Simulation summary

r²SCAN+rVV10 gives ordered RaTe0.5S0.5 (R-3m, #166) an electrons per atom (filled shells, Te 5s) of 1.9, a band centre from the valence band top (filled shells, Te 5s) of -9.09 eV, an electrons per atom (filled shells, Te 5p) of 5.4, a band centre from the valence band top (filled shells, Te 5p) of -0.70 eV, an electrons per atom (filled shells, S 3p) of 5.5 and a band centre from the valence band top (filled shells, S 3p) of -1.28 eV.

r²SCAN+rVV10 predicts that PtFr2I6 (Fm-3m, #225) has an energy above hull of 0.0 meV/atom, a density of 6.24 g/cm³ and a formation energy with spin-orbit coupling of -0.932 eV/atom.

r²SCAN+rVV10 predicts that Ga2CdI6 (R3, #146) has a mean Bader basin volume (Cd) of 20.0 Å³, a mean Bader basin volume (Ga) of 17.1 Å³ and a mean Bader basin volume (I) of 47.2 Å³.

HSE06 hybrid DFT gives CH2O2·HF (Pnma, #62) a calculated band gap of 7.53 eV.

r2SCAN meta-GGA predicts that BaVO2(AsO4) (P21/c) has a mean Bader basin volume (Ba) of 24.6 Å³, a mean Bader basin volume (V) of 6.6 Å³, a mean Bader basin volume (As) of 7.6 Å³ and a mean Bader basin volume (O) of 15.3 Å³.

r²SCAN+U gives In2MnO5 (Pnma, #62) a calculated least direct gap of 1.59 eV.

r²SCAN shifted to the HSE06 gap gives vergasovaite (Cu3MoO9S) a refractive index at long wavelengths of 1.96, an electronic permittivity of 3.85, a refractive index at 589 nm of 2.02, a birefringence at long wavelengths of 0.051, a birefringence at 589 nm of 0.061 and a Abbe number of 22.

r²SCAN+U predicts that Ta2CrO5N (Pmn21, #31) has an electrons per atom (filled shells, Cr 3d) of 4.1, a band centre from the valence band top (filled shells, Cr 3d) of -2.29 eV, an electrons per atom (filled shells, Ta 5d) of 2.3, a band centre from the valence band top (filled shells, Ta 5d) of -4.42 eV, an electrons per atom (filled shells, O 2p) of 4.9 and a band centre from the valence band top (filled shells, O 2p) of -3.63 eV.

r2SCAN meta-GGA predicts that Hf2TiPd (P4/mmm) has an interband ε2 (3 eV) of 9.9 and an interband ε2 (5 eV) of 10.

r²SCAN+rVV10 gives NpPm3K3S8 (R-3m, #166) a mean Bader charge (K) of 0.82 e, a mean Bader charge (Pm) of 1.96 e, a mean Bader charge (Np) of 2.05 e and a mean Bader charge (S) of -1.30 e.

r²SCAN+U+rVV10 predicts that FeCuBr2Cl2 (C2, #5) has a volume of 25.8 Å³/atom.

r2SCAN meta-GGA predicts that CaGa2(SeO3)4 (P-1) has a distance to the next valence band of 0.00 eV.

r2SCAN meta-GGA gives Sr5Ge2Bi (I4/mcm, #140) a mean Bader basin volume (Sr) of 23.5 Å³, a mean Bader basin volume (Ge) of 43.2 Å³ and a mean Bader basin volume (Bi) of 62.9 Å³.

r2SCAN meta-GGA predicts that NpSc2Li3Se6 (C2/m, #12) has a sizes of spin moments (with spin-orbit coupling, Np) of 3.52 μB.

r²SCAN+rVV10 predicts that orthorhombic perovskite caesium calcium iodide has a volume of 44.6 Å³/atom.

r²SCAN shifted to the HSE06 gap predicts that Li3AtCl2 (Imm2, #44) has a refractive index at long wavelengths of 1.76, an electronic permittivity of 3.08, a refractive index at 589 nm of 1.79, a birefringence at long wavelengths of 0.015, a birefringence at 589 nm of 0.019 and a Abbe number of 29.

r²SCAN+rVV10 gives ScPSe2S2 (P-1, #2) an elastic constant (C44) of 8.6 GPa, an elastic constant (C55) of 13.3 GPa, an elastic constant (C66) of 17.9 GPa, an elastic constant (C14) of 1.5 GPa, an elastic constant (C15) of -6.0 GPa and an elastic constant (C16) of -19.0 GPa.

r2SCAN meta-GGA predicts that Tb2GeB2O8 (Pbcn, #60) (remark: 4f levels left out) has a gap slope with pressure of 21.9 meV/GPa, a calculated gap slope with log volume of -3.19 eV and a hydrostatic bulk modulus of 146 GPa.

r2SCAN meta-GGA gives Au3Ag3Pt2 (Immm, #71) a permittivity at 633 nm (ε1) of -11 and a permittivity at 633 nm (ε2) of 13.

r²SCAN shifted to the HSE06 gap predicts that LaCu3Se3 (P-31m) has a refractive index at long wavelengths of 2.97, an electronic permittivity of 8.80, a refractive index at 589 nm of 3.54, a birefringence at long wavelengths of 0.132, a birefringence at 589 nm of 0.260 and an onset of direct absorption at 1 per μm of 2.29 eV.

r2SCAN meta-GGA predicts that CuCo2La2 (Immm, #71) has an energy of formation of -0.01 eV/atom.

HSE06 hybrid DFT gives Rb2Mg(H2P2O7)2·2H2O (P-1) a calculated least direct gap of 7.30 eV and a calculated band gap with spin-orbit coupling of 7.29 eV.

r2SCAN meta-GGA gives KLiInF5 (C2/c) a mean electron mass of 0.70 m_e.

r2SCAN meta-GGA predicts that NiMnZr4 (I422, #97) has a mean Bader charge (Zr) of 0.72 e, a mean Bader charge (Mn) of -1.14 e and a mean Bader charge (Ni) of -1.72 e.

r2SCAN meta-GGA gives ZrCu4Si2 (P42/mnm) a shear modulus of 71.0 GPa, a Young's modulus of 185 GPa, a Poisson ratio of 0.30, a density of 7.10 g/cm³, a hydrostatic bulk modulus of 157 GPa and a universal anisotropy index of 0.42.

HSE06 hybrid DFT gives Pu2Cs2Cl7 (Cmmm, #65) a calculated gap of one spin of 6.11 eV.

r2SCAN meta-GGA predicts that MoV (Pm-3m, #221) has a volume of 14.3 Å³/atom.

When ZnIn2Te4 (phase not stated) is measured, the band gap is 1.35 eV (300 K, indirect, unpolarized reflection). r2SCAN meta-GGA gives zinc indium telluride (P-42m, #111) a r2SCAN gap without the coupling of 1.20 eV.

r²SCAN shifted to the HSE06 gap gives α-magnesium pyrovanadate a refractive index at long wavelengths of 2.00, an electronic permittivity of 3.99, a refractive index at 589 nm of 2.05, a birefringence at long wavelengths of 0.069, a birefringence at 589 nm of 0.078 and a Abbe number of 25.

r²SCAN+rVV10 predicts that C13H17NO2Se (P-1, #2) has a nearest neighbours (H–N) of 1.02 Å, a nearest neighbours (C–H) of 1.08 Å, a nearest neighbours (C–O) of 1.22 Å, a nearest neighbours (C–N) of 1.33 Å, a nearest neighbours (C–C) of 1.39 Å and a nearest neighbours (C–Se) of 1.83 Å.

r2SCAN meta-GGA gives Nd5As4O12Cl3 (P2/c, #13) an electron density of states mass of 3.0 m_e, an effective density of conduction states at 300 K of 1.3e+20 per cm³, a distance to the next conduction band of 0.00 eV, a hole mass of 3.8 m_e, a hole density of states mass of 5.4 m_e and an effective density of valence states at 300 K of 3.1e+20 per cm³.

r2SCAN meta-GGA predicts that AlAg (R-3m, #166) has a reflectance (450 nm) of 78 %, a reflectance (550 nm) of 78 %, a reflectance (633 nm) of 79 % and a reflectance (650 nm) of 80 %.